Simulation summary

LaAcNiO4 (space group Cmc21)
functional: r²SCAN
magnetic moment per atom: 0.00 μ_B/atom